Formula & Space group & Method & Nearest-neighbour spacing d(Cr–Cr) [Å] & Nearest-neighbour spacing d(Si–Si) [Å] & Nearest-neighbour bond length d(V–Si) [Å] & Nearest-neighbour bond length d(Cr–Si) [Å] \\
\hline
orthorhombic V$_{2}$Cr$_{3}$Si$_{3}$ & Ibam & r2SCAN & 2.34 & 2.34 & 2.46 & 2.47 \\